Calculated properties

Formula  Space group  System  Functional  Result
PtTlSb (platinum thallium antimonide)  No. 216  -  r2SCAN+rVV10  shear elastic modulus 18 GPa; E 52 GPa
KTlLa4O4Te3  No. 65  -  DFT-PBEsol  mass density 6.58 g/cm³; ΔE vs. competing phases 28 meV/atom
Cs2AuI5 (cesium gold iodide)  No. 107  -  r2SCAN+rVV10  calculated band-gap energy 0.8 eV
full-Heusler Fe2TiSi  -  -  DFT-r2SCAN  V/N 11 Å3/atom
Hf3Au4Sn4 intermetallic  No. 121  -  DFT-HSE06  calculated direct band gap 1.29 eV; calculated energy gap including spin-orbit interaction 0.60 eV
Bi4(TeO3)4ICl3  P1  -  DFT-HSE06  calculated band-gap energy 4.0 eV
WTeO6  No. 164  -  r2SCAN+U  shear elastic modulus 109 GPa; E 245 GPa
TiSi31 (titanium silicide)  No. 217  -  DFT-r2SCAN  formation energy from the elements 0.1 eV/atom
Li2GdSiO3N  No. 8  -  DFT-r2SCAN  shear elastic modulus 71 GPa; E 180 GPa
SrCaAlTaO6  No. 82  (103) face  DFT-r2SCAN  surface energy σ 1.5 J/m^2
KGd2H2S2  No. 166  -  DFT-r2SCAN  magnetization M 0.0 μ_B/atom
LiBiO2(OH)2  No. 14  (10-2) face  r2SCAN+D4  surface energy σ 0.9 J/m^2